Within DFT-PBE, the TaW2Si6 (001) surface (Fmmm) (13.8 Å film) is found to have a mean nearest-neighbour distance of 2.585 Å, a slab thickness d between the centres of the outermost atoms of 11.65 Å and a shortest interatomic distance of 2.516 Å. the Ni2Cu3 (001) surface (C2/m) (3.9 Å film) was studied in DFT-PBEsol, where its work function Φ equals 4.71 eV. V_As× (site 2 of 2) in GaAlAs2 (C222) (24-atom cell, from the pure elements) was studied in PBEsol+D3(BJ) (remark: doubtful: it includes the strain energy of another functional's geometry), where its E_form equals 3.84 eV. Within DFT (LDA), a 2D slab of ZrSSe (P3m1) (2 layers) (remark: doubtful) is found to have a VBM depth below vacuum of 5.99 eV. The (100) surface of AuCu2Sn (Ama2) (8.7 Å film) was studied in DFT-PBEsol, where its calculated band gap equals 0.00 eV. Within MACE-MPA-0 (machine-learned potential), Vac_Se× (site 2 of 4) in WMo2VSe8 (P-6m2) (36-atom cell, from the pure elements) (remark: doubtful: it includes the strain energy of another functional's geometry) is found to have an E_form of 1.26 eV. The (11-20) surface of B2AsSb (R3m) (5.3 Å film) was studied in PBE+D4, where its work function Φ equals 5.08 eV. Within DFT-r2SCAN, Sb substituting for Bi in rhombohedral Bi (R-3m) (3.12% Sb) is found to have a lattice constant a of 4.523 Å and a mean distance between the dopant and its 6 nearest neighbours of 3.318 Å.